At the DFT (LDA) level, Pb3Si3P8 (P-6) shows a mean density of states in a window of roughly ±0.4 eV centred on EF of 0.400 states/eV per atom.
According to PET-OMAD-S (machine-learned potential), a sheet of In3GaSe3S (+0.75% biaxial strain in its plane) (remark: without LO-TO splitting) has a highest Γ-point phonon frequency of 290 cm^-1.
At the DFT-PBEsol level, orthorhombic Mn5FeSi2 (Amm2, No. 38) (remark: doubtful: it relaxed to a cell whose proportions differ from the given one's by over 8%) shows an average volume per atom of 10.9 A^3/atom.
At the DFT-PBE level, monoclinic Fe2OS (C2/m, No. 12) shows a net spin moment of 0.00 Bohr magnetons per atom.